First-principles data

1. W5Mo6Al (Immm): r²SCAN states at the Fermi level 0.65 per eV per atom
2. Au1 Cs1 Mg1 Se2 (No. 67): r²SCAN+rVV10 mean electron mass 0.41 m_e
3. Lu3Os4Si13 (Pm-3n): r²SCAN volume 16.6 Å³/atom
4. As1 Ba1 Bi1 (No. 12): r²SCAN+rVV10 interband ε2 (3 eV) 11, interband ε2 (5 eV) 7.4
5. RbCuMnS2 (I-4m2): r²SCAN quadrupole coupling size (Cu) 0.320 MHz, highest NQR line (Cu) 0.160 MHz, field gradient Vzz (Mn) 1.79 ×10²¹ V/m², field gradient's asymmetry (Mn) 0.00, quadrupole coupling size (Mn) 14.3 MHz, highest NQR line (Mn) 4.28 MHz
6. Cl6 Li2 Na1 Pd1 (No. 1): r²SCAN mean Bader basin volume (Na) 9.1 Å³, mean Bader basin volume (Li) 3.7 Å³, mean Bader basin volume (Pd) 14.2 Å³, mean Bader basin volume (Cl) 30.0 Å³
7. Sr(SH)2·2H2O (No. 12): r²SCAN+rVV10 mean Bader basin volume (Sr) 19.1 Å³, mean Bader basin volume (O) 19.0 Å³, mean Bader basin volume (H) 3.6 Å³, mean Bader basin volume (S) 31.2 Å³
8. Cu2 Ti1 Zn3 (No. 194): r²SCAN quadrupole coupling size (Cu) 8.88 MHz, highest NQR line (Cu) 4.44 MHz